DFT results

Formula; Space group; Functional; Shear modulus [GPa]; Young's modulus [GPa]; Poisson ratio; Density [g/cm³]; Hydrostatic bulk modulus [GPa]; Universal anisotropy index
intermetallic Sr2AgAuBi2; P-6m2; r2SCAN+rVV10; 26.0; 65.5; 0.26; 8.45; 41.1; 0.48